Crystal; Space group; Case; experimental value; Method; Remark; Result
hexagonal niobium carbide; P63/mmc; -; "NbC (B1 (rock salt), Fm-3m): density 7.78 g/cm³; NbC (NaCl-type, Fm-3m): cohesive energy 8.145 eV per atom"; DFT (r2SCAN); -; "density 7.77 g/cm³; cohesive energy 7.65 eV/atom; states at Fermi level 0.241 per eV per atom"
tetragonal Sr2NiSbO6; I4/m; -; -; DFT (r2SCAN); -; "shear modulus 72 GPa; Young's modulus 187 GPa"
Rb2(NO2)Br; Amm2; -; -; HSE06+D3; -; "computed least direct gap 4.67 eV; computed band gap with spin-orbit coupling 4.60 eV; density 3.58 g/cm³; energy above competing phases 10 meV/atom"
Ta4SeS7; P-3m1; -; -; r2SCAN+rVV10; -; bulk modulus 54 GPa
Ni9O14; C2; -; -; r2SCAN+U; -; computed least direct gap 0.65 eV
(112)-oriented monoclinic thallium indium diselenide surface; C2/c; -; -; r2SCAN+rVV10; perhaps lowered by a distortion; surface energy 0.37 J/m2
K5Bi6Te12; R-3m; -; -; r2SCAN+rVV10; -; net moment 0.00 μB/atom
La9Ir2In8; Cmmm; -; -; DFT (r2SCAN); -; volume 29.6 Å³/atom
Ca4LaAsSe4; I4/m; neutral Se vacancy; -; r2SCAN+rVV10; -; change of the net moment by a vacancy 0.00 μB
tetragonal Mg3(SO4)2(SeO4); I41/amd; (110) surface; -; DFT (r2SCAN); -; surface energy 0.53 J/m2
tetragonal CaCo2O4; I41/a; -; -; r2SCAN+U; -; energy of formation -1.78 eV/atom
hexagonal CaMg4ZnN4; P63/mmc; -; -; DFT (r2SCAN); -; net moment 0.00 μB/atom
Ca3GeTe4; R3m; -; -; r2SCAN+rVV10; -; energy of formation -1.44 eV/atom
tetragonal MgScTi2CN3; P4/mmm; -; -; DFT (r2SCAN); -; bulk modulus 233 GPa
tetragonal Mg2ZnBeTe4; I-4; -; -; DFT (r2SCAN); -; volume 29.4 Å³/atom
cubic Ni3GeN; Pm-3m; -; -; DFT (r2SCAN); -; "shear modulus 44 GPa; Young's modulus 122 GPa"